DFT results

crystal  space group  system  theory  remark  result
2H-aluminum nitride  -  (Ga_Al + S_N) complex, charge +1  DFT-r2SCAN  -  avg. Bader charge (3 N sites, 2.4 Å from defect center) -2.18 e; avg. Bader charge (3 Al sites, 2.8 Å from defect center) 2.39 e; Bader atomic charge at a single Al site (distance to defect centre: 3.0 Å) 2.42 e; Bader atomic charge at a single N site (distance to defect centre: 3.0 Å) -2.40 e; Bader atomic charge at a single Al site (distance to defect centre: 3.2 Å) 2.42 e; avg. Bader charge (2 Al sites, 3.6 Å from defect center) 2.41 e
the reaction Rh(CH2CHCH2)3* + O* → Rh(CH2CHCH2)2* + CH2CHCH2O* on Rh(111)  -  -  rev-vdW-DF2  this method missed its lab check; a lower path, on which other bonds change too, may exist; the barrier may be far too high, as the path may not begin at the reactant's lowest pose; only an estimate, as no saddle converged  activation energy relative to the separately adsorbed reactants 0.72 eV
monoclinic ZrO2  P21/c  Hf on Zr's site next to interstitial H, charge -1, atom: Zr with 1 H at 2.00 Å and 7 O at 2.07 to 2.36 Å, 2.0 Å from the defect  DFT-r2SCAN  -  ground-state Bader charge of Zr 2.58 e; Zr Bader charge variation ΔQ with respect to the perfect lattice -0.08 e
amorphous oxide of Ga and Zn in the atomic ratio 1:5  -  O atom (bonded to 1 Ga and 3 Zn; 2.85 Å from the defect) at interstitial H (charge -1; as a hydroxyl; nearest metals Zn at 2.3 Å, Zn at 2.3 Å, Ga at 2.4 Å, Zn at 2.4 Å and Zn at 2.6 Å)  HSE06 on r²SCAN geometries  such values missed their lab check; a learned potential made the glass; it may ionize in a larger cell; metals trap two of the electrons, and in HSE06 such forms are almost never as stable as charge +1  nuclear quadrupole coupling constant C_Q of ¹⁷O 2.94 MHz
amorphous oxide of Ga and Zn in the atomic ratio 2:1  -  O atom (bonded to 3 Ga; 3.00 Å from the defect) at an O vacancy (charge 0; the missing O was bonded to 2 Ga and 1 Zn; nearest metals Ga at 1.4 Å, Ga at 1.6 Å, Zn at 2.4 Å, Ga at 3.1 Å and Ga at 3.3 Å)  HSE06 on r²SCAN geometries  such values missed their lab check; a learned potential made the glass  nuclear quadrupole coupling constant C_Q of ¹⁷O 6.73 MHz
rutile titanium dioxide  P42/mnm  (Al_Ti + H_i) complex, charge +1, spin 1/2, about C1 symmetry, nucleus: O with 2 Ti at 1.85 to 2.06 Å and 1 Al at 1.95 Å, 2.68 Å from the atom with the most spin  DD-PBE0 on HSE06 geometries  the sign means little, as η is near 1  ¹⁷O quadrupolar coupling constant CQ -1.83 MHz
V2AlC (vanadium aluminum carbide)  P63/mmc  silver diffusion by exchange with a vacancy, on Al's site, paired with a vacancy of Al  PBEsol on r²SCAN geometries  not checked against measurements; activation energies built on it missed their lab check  migration barrier within the (001) plane 0.77 eV; maximum saddle-point energy of the dopant-moving jumps, with the lowest dopant–vacancy pair as zero 0.76 eV
Al2SiO5-covered GaN(0001)  -  Ga atom (bonded to 3 N at 1.87 to 1.89 Å and 1 H at 1.95 Å; bonded to the added H; 3.4 Å into the GaN from the interface at the N face (000-1) of GaN) at interstitial H (charge +1; 5.4 Å into the GaN from the interface at the N face (000-1) of GaN) in a stack  HSE06 ΔSCF  atoms' shifts narrowly missed their lab check; one small model of the interface  Ga 2p core-level shift (CLS) referenced to the same atom in the defect-free cell 1.26 eV